Simulation summary

| Compound | Space group | Method | Remark | Formation energy from the elements [eV atom⁻¹] |
|---|---|---|---|---|
| orthorhombic ZrNbO4F | P2221 | DFT-LDA | doubtful: it includes the strain energy of another functional's geometry | -3.45 |
| rhombohedral Ti2Pt2SnSi | R3m | PET-OMat-S (machine-learned potential) | - | -0.87 |